With binary-encounter-Bethe (BEB) theory on G0W0 levels//ωB97X-D3(BJ), we obtain for gaseous La(iPr-fmd)2 (name: bis(N,N'-diisopropylformamidinato)lanthanum) (remark: not checked against measurements) a total electron-impact ionization cross section at 50 eV of 54.4 Å², a total electron-impact ionization cross section at 70 eV of 56.7 Å², a total electron-impact ionization cross section at 100 eV of 54.6 Å², a total electron-impact ionization cross section at 200 eV of 42.7 Å², a total electron-impact ionization cross section at 500 eV of 24.8 Å² and a total electron-impact ionization cross section at 1000 eV of 15.0 Å².

Calculations on substitutional N on the Si site with added H near the Si3N4/Si(001) interface (located in Si, interface 1 at a distance of 4.3 Å) with HSE06 (remark: one site in one model; a metastable level; the passivant doesn't stay bonded at the defect; this method missed its lab check) yield a transition level above valence band of Si (+1/0) of 0.06 eV.

With r2SCAN on r2SCAN+rVV10 geometries, we obtain for an O atom (bonded to H and C; donating an H bond to F) of intact adsorbed HCOOH on fluorinated hexagonal (wurtzite) ZnO(10-10) with a surface F density of 11.9 nm⁻² (at a coverage of 0.75/nm²) (remark: the surface is metastable, as it has a lower form; at best metastable, as a reacted form is lower) a Bader charge of O (ground state) of -1.24 e, a Bader charge of O (with the core hole, counting its charge) of -0.72 e and an adsorbate's gain of Bader electrons with the core hole (which overstates the charge transfer) of 0.16.

Calculations on a Ru_i center in 4H-carborundum (M_tot = 1 μ_B at q = +1, M_tot = 0 μ_B at q = 0, metastable state at q = +1) with HSE06 (remark: one charge is never the lowest (negative U); such values missed their lab check) yield an emission width at 0 K (electron capture at charge +1) of 0.42 eV and an emission width at 0 K (hole capture at charge 0) of 0.37 eV.

With r²SCAN, we obtain for Nb on W's site next to interstitial H in 2H-WSe2 (P63/mmc) (2H polytype, at the measured lattice, charge 0, C2v symmetry) a mean distance from H to 2 W neighbours (for the defect's H) of 1.890 Å and a net spin moment of 0 μB.

With HSE06 on r2SCAN geometries, we obtain for an O atom (bonded to 2 In and 1 Ga at 1.88 to 2.14 Å) in In-Ga-Zn oxide (amorphous, 2:3:1 metal atomic ratio) (defect-free, melt-quenched sample 5) (remark: such values missed their lab check; a learned potential made the glass) a quadrupole coupling C_Q of ¹⁷O of 5.53 MHz.

With r2SCAN+rVV10, we obtain for a C atom (in C12H31GaN3; bonded to 2 H, N and C; C-N 1.49 Å, C-C 1.51 Å; one of 2 alike) of reacted Ga(NEt2)3 (turned into C12H31GaN3 (with H from the slab, on O)) on α-cristobalite SiO2(101) slab with single (Q3) silanols at a coverage of 4.9 nm⁻² (at a coverage of 0.61/nm²) (remark: other products may be lower) a bond length C-H of 1.09 Å and a height above the adsorbate-free surface's top heavy atom of 2.5 Å.

Calculations on AlCl3(ads) → AlCl2(ads) + Cl(ads) on Al-terminated Ni2Al3(10-11) with harmonic transition-state theory on rev-vdW-DF2 (remark: this method missed its lab check on barriers) yield a log10 of the forward rate constant in s⁻¹ (200 °C) of 8.0, a log10 of the forward rate constant in s⁻¹ (300 °C) of 8.9, a log10 of the forward rate constant in s⁻¹ (400 °C) of 9.5, a log10 of the backward rate constant in s⁻¹ (300 °C, per site at unit coverages) of 9.2 and a log10 of the reaction probability per collision from the gas (300 °C) of 0.0.

With r²SCAN, we obtain for an N atom (bonded to 6 Ta at 2.19 to 2.32 Å; 3.2 Å from the defect's centre; 2.2 Å into the electrode from the electrode's outer plane) at an N vacancy (4.4 Å into the electrode from the electrode's outer plane) in a stack of amorphous SiO2 between TaN(001) electrodes with 4.0 more O per nm² (remark: one small model of the interface) a Bader charge of N (ground state) of -1.82 e.

Calculations on a single Ta adatom on Mo(100) with transition-state theory on RPBE with PBEsol's prefactor (remark: the same calculation in r2SCAN+rVV10 missed its lab check on barriers; the prefactor is assumed, and may be tenfold off) yield a rate per path of exchange with a surface atom (25 °C) of 2.9e-14 s⁻¹, a rate per path of exchange with a surface atom (100 °C) of 4.9e-09 s⁻¹, a rate per path of exchange with a surface atom (250 °C) of 0.0044 s⁻¹ and a rate per path of exchange with a surface atom (400 °C) of 8.7 s⁻¹.

With RPBE//rev-vdW-DF2, we obtain for SiI2OH(ads) → SiIOH(ads) + I(ads) on Si-terminated Mo5Si3(110) (remark: not checked against measurements) a reaction energy (each species adsorbed separately) of -0.91 eV.

Calculations on CoSi2(111) with an Si-Co-Si surface trilayer, originally bare, with an adsorbed Br density of 16.4 atoms nm⁻² (simulation cell with a 1.10 nm² cross-section parallel to the surface) with r2SCAN+rVV10 (remark: a rebuilt layer, which a real surface needn't reach; r2SCAN+rVV10's magnetism here may be an artefact) yield a number of broken back bonds in the cell of 18.

Calculations on the reaction Hf(N(CH3)2)4* + H* → Hf(N(CH3)2)3* + HN(CH3)2* on Hf/N-terminated HfN(100) with RPBE//rev-vdW-DF2 (remark: the saddle is only one stage's, and another may be higher; a lower minimum lies just before the saddle; DFT didn't follow the whole path) yield an activation barrier from the separately adsorbed reactants of 1.73 eV.

Calculations on the reaction Al(CH3CH(CH2)CH3)3* → Al(CH3CH(CH2)CH3)2* + CH3CH(CH2)CH3* on Al-terminated θ-CuAl2(001) with harmonic transition-state theory on r2SCAN+rVV10//rev-vdW-DF2 (remark: the same calculation in rev-vdW-DF2 missed its lab check on barriers; no saddle, as the path falls straight to the products) yield a log10 of the forward rate constant in s⁻¹ (200 °C) of 10.0, a log10 of the forward rate constant in s⁻¹ (300 °C) of 10.4, a log10 of the forward rate constant in s⁻¹ (400 °C) of 10.6 and a log10 of the backward rate constant in s⁻¹ (300 °C, per site at unit coverages) of 8.7.

With r2SCAN + Landauer transport, we obtain for Mn_Al at the Σ11 (113)[1-10] STGB in L1₂ Al3Sc (solute concentration per unit boundary area: 0.9 nm⁻²) (remark: this method missed its lab check on pure metals' clean boundaries; what a magnetic solute adds depends strongly on the functional; may not be converged) a specific resistance of one spin channel alone (spin up) of 3.12 fΩ m² and a specific resistance of one spin channel alone (spin down) of 3.34 fΩ m².

Calculations on the O-doped asymmetric Σ75 (3 -4 0)/(2 -11 10) grain boundary (52.2°) in CsCl-type NiAl (lowest-energy solute arrangement identified, 4.88 per nm²) with RPBE (remark: not checked against measurements; the solute changed the boundary's structure; counted from an added atom in the bulk, though it's lower there on a host's site; a lower structure may exist) yield a segregation energy from an interstitial site in bulk NiAl (negative if bound) (mean per solute atom) of -2.75 eV.

Calculations on an unsupported (001) slab of rutile SnO2 (space group P42/mnm) containing 10 cation layers (1 HF adsorbed on each surface per 23 Å² cell) with r2SCAN+rVV10 (remark: not checked against measurements; sensitive to the arrangement of H) yield a spacing between cation layers 7 and 8 (counted from the face with the higher vacuum level) of 1.565 Å, a spacing between cation layers 8 and 9 (counted from the face with the higher vacuum level) of 1.660 Å and a spacing between cation layers 9 and 10 (counted from the face with the higher vacuum level) of 1.488 Å.

With HSE06, we obtain for Ca on Al's site in α-AlF3 (R-3c) (remark: the host's gap may be too narrow; not checked against measurements) a transition level above valence band (0/-1) of 1.25 eV and a transition level below conduction band (0/-1) of 9.30 eV.

With r²SCAN, we obtain for S at the coincidence interface of Cu(111) with β-Si3N4(0001) (one solute atom per 0.50 nm², matched at 9:1 surface cells, rotated by 0°, Si3N4 strained by -0.3% and -0.3%) (remark: this method missed its lab check; an idealized interface, with no sites tried inside the Si3N4; the conductor would break within itself first; the fracture surfaces are metastable; holds only for this coverage, as the guest rebuilds the face; includes a transfer of charge that parted faces wouldn't have) a Rice-Wang change in the work of separation per solute atom (negative if embrittling) (solute on the Si3N4 fracture surface) of -0.54 eV and a change in the work of separation per area (solute on the Si3N4 fracture surface) of -0.17 J/m².

Calculations on an Al_Ge center in rutile germanium(IV) oxide (total magnetic moment 1 μB for q = 0 and 0 μB for q = -1) with HSE06 (remark: such energies were too low in their lab check) yield a vertical emission energy if radiative (electron capture at charge 0) of 2.22 eV and a vertical photoionization energy (hole release from charge 0) of 1.55 eV.

With r2SCAN+rVV10, we obtain for SiF4 adsorbed on bare In0.5Ga0.5As(110) (coverage 0.69 per nm², intact) (remark: the alloy is an ordered stand-in) a deformation energy of the surface of 0.01 eV, a deformation energy of the adsorbate of 0.01 eV, an interaction energy of the deformed adsorbate and surface of -0.44 eV, a nonlocal dispersion term of the adsorption energy of -0.20 eV, a zero-point energy change on adsorption of 0.01 eV and a highest harmonic wavenumber of the adsorbate of 1030 cm-1.

Calculations on single Nb atom on S-deficient freestanding monolayer 1T-TiS2, one S atom removed from the top surface with rev-vdW-DF2 on r2SCAN+rVV10 geometries (remark: the same calculation in r2SCAN+rVV10 missed its lab check) yield an energy relative to the free atom (at the transition state for passing through) of -4.69 eV and an energy relative to an adatom on the pristine sheet (at the transition state for passing through) of 1.65 eV.

With transition-state theory with Eckart tunneling on r2SCAN-D4//ωB97X-D3(BJ), we obtain for the gas-phase ligand exchange WO2Cl2 + SiH2Cl2 → WH(O)2Cl + SiHCl3 (remark: not checked against measurements) a log10 of the rate constant in cm³ molecule⁻¹ s⁻¹ (100 °C, high-pressure limit) of -29.2, a log10 of the rate constant in cm³ molecule⁻¹ s⁻¹ (200 °C, high-pressure limit) of -26.3, a log10 of the rate constant in cm³ molecule⁻¹ s⁻¹ (300 °C, high-pressure limit) of -24.3 and a log10 of the rate constant in cm³ molecule⁻¹ s⁻¹ (400 °C, high-pressure limit) of -22.9.

Calculations on an O atom (bonded to 3 In; 2.87 Å from the defect) at an O vacancy (charge +2; the missing O was bonded to 4 In and 1 Zn; nearest metals In at 2.3 Å, In at 2.3 Å, Zn at 2.4 Å, In at 2.4 Å and In at 2.5 Å) in amorphous In-Zn-O with In:Zn = 2:1 with LAK on r2SCAN geometries (remark: such values missed their lab check; a learned potential made the glass; the sign means little, as η is near 1) yield a quadrupole coupling C_Q of ¹⁷O of 5.56 MHz.